First-principles data

## hexagonal LaMgCu (P-62m, no. 189)
linear response in r²SCAN results
λ$_{ep}$: 0.79